Calculated properties

According to RPBE//r²SCAN+rVV10, the etch step (*N)Si(OH)3 + H2O(g) + H2O(g) → *NH + H2O(g) + Si(OH)4(g) (H2O breaking the last Si-N back bond, with a second H2O as the proton's relay; once the site has reacted with 2 H2O) on Si3N4 (amorphous, surface NH2: 4.3 nm⁻², surface NH: 4.3 nm⁻²) (at the silicon atom originally bound to oxygen at 1.63, 1.64 and 1.64 Å and to nitrogen at 1.71 Å, with the 1.71 Å bond being cleaved, 1.16 nm² slab model) (remark: r2SCAN+rVV10 missed its lab check on barriers; its edge-sharing tetrahedra may be unusually reactive; one patch of a glass that a learned potential made; one site of one small amorphous model; the surface is metastable, as it has a lower form) has an activation barrier (from the adsorbed state) of 1.83 eV, a transition-state energy (relative to the separated reactants) of 1.62 eV, a reverse barrier (from the adsorbed products) of 2.05 eV and an overall barrier (largest rise from any state to a later one, desorption included) of 1.83 eV. According to rev-vdW-DF2//r²SCAN+rVV10, the reaction C2H4(g) → C2H4* (addition to dangling bonds; one C atom bonds to the bare site) at a bare Si atom on 3C-SiC(001)-2×1, otherwise covered with H (co-adsorbed H on an adjacent Si, slab supercell with 1.52 nm² surface area per side) (remark: r2SCAN+rVV10 missed its lab check on barriers) has an activation barrier (from the adsorbed state) of 0.04 eV, a transition-state energy (relative to the separated reactants) of -0.15 eV, a reverse barrier of 0.49 eV and an overall barrier (largest rise from any state to a later one) of 0.04 eV. At the r²SCAN+rVV10 level, the ligand transfer F* + AlCl(CH3)2 → Cl* + AlF(CH3)2, which hands Cl to a top In atom (originally bonded to 6 F; already with 1 Cl in place of as many F) on InF3(01-12) (1.17 nm² cell) (remark: this method missed its lab check on barriers; a barrierless path may exist; a higher saddle may lie on the way; a lower path may exist; other bonds change too; the barrier may be largely the molecule's release from another site) shows an activation barrier (from the adsorbed state) of 1.10 eV, a transition-state energy (relative to the separated reactants) of -1.07 eV and a reverse barrier (from the adsorbed products) of 1.44 eV. At the rev-vdW-DF2//r²SCAN+rVV10 level, the reaction AlMe2* → AlMe* + Me* (further dissociation; following AlMe3 → AlMe2* + Me*; the grafted Al is bonded to three Pt of the surface) on clean platinum (111) surface (cell cross-section 1.07 nm² parallel to the surface) (remark: not checked against measurements; a ligand had already left the adsorbed group, unlike in the equation; its electronic state is in doubt; the starting fragment isn't quite the equation's; the starting surface has a lower form) shows an activation barrier (from the start of the path) of 1.44 eV and a reverse barrier of 0.56 eV. At the HSE06-D3(BJ)//r²SCAN+rVV10 level, the reaction Cl* + H* → HCl(g) (recombinative desorption) at two bonded surface atoms (C-Cl and C-H) on otherwise H-terminated diamond (110) surface (cell cross-section 1.07 nm² parallel to the surface) (remark: r2SCAN+rVV10 missed its lab check on barriers; a higher saddle may lie on the way; the saddle may be that of another motion) shows an activation barrier of 2.44 eV, a reverse barrier (from the adsorbed products) of 0.05 eV and an overall barrier (largest rise from any state to a later one, desorption included) of 2.58 eV. At the HSE06-D3(BJ)//r²SCAN+rVV10 level, the reaction Bi(CH3)3(g) → Bi(CH3)2* + CH3* (dissociative adsorption; Bi(CH3)2 goes to the P atom and CH3 to the Ga atom) at two bonded surface atoms (bare Ga and bare P) on pristine GaP(110) (calculated in a cell of 1.25 square nanometers) (remark: r2SCAN+rVV10 missed its lab check on barriers) shows an activation barrier (from the adsorbed state) of 1.19 eV, a transition-state energy (relative to the separated reactants) of -0.04 eV and a reverse barrier of 1.93 eV. At the rev-vdW-DF2//r²SCAN+rVV10 level, the reaction O-Al(NMe2)2* + H2O → O-Al(NMe2)(OH)* + HNMe2 (co-reactant's ligand exchange; following O-H* + Al(NMe2)3 → O-Al(NMe2)2* + HNMe2; the grafted Al is bonded to one O and one OH of the surface) on hydroxylated α-Al2O3(0001), with 15.3 bridging OH per nm² (1.37 nm² cell) (remark: r2SCAN+rVV10 missed its lab check on barriers) shows an activation barrier (from an intermediate) of 0.35 eV, a transition-state energy (relative to the separated reactants) of -0.40 eV, a reverse barrier (from the adsorbed products) of 0.89 eV and an overall barrier (largest rise from any state to a later one, desorption included) of 0.74 eV. At the RPBE//r²SCAN+rVV10 level, the ligand transfer F* + HCl → Cl* + HF, which hands Cl to a top Hf atom (originally bonded to 6 F) on (-111) facet of HfF4 (simulation cell with a 1.78 nm² cross-section parallel to the surface) (remark: r2SCAN+rVV10 missed its lab check on barriers; the barrier may be largely the molecule's release from another site) shows an activation barrier (from the adsorbed state) of -0.01 eV, a transition-state energy (relative to the separated reactants) of 0.45 eV and a reverse barrier (from the adsorbed products) of 0.07 eV.